{"formula": "HfN6Ti4", "sg": "Cmcm", "case": "neutral nitrogen vacancy defect", "xc": "r2SCAN", "change of the net moment by a vacancy [μB]": 0.00}